First-principles data

- rhombohedral nickel subsulfide: r2SCAN bulk modulus B0 139 GPa
- KSrHfTaN₄ [P4/nmm]: r2SCAN bulk modulus B0 96 GPa
- VPt8 [I4/mmm]: PBEsol bulk modulus B0 287 GPa
- Hf₆O₁₁F₂ [P-1]: r2SCAN bulk modulus B0 132 GPa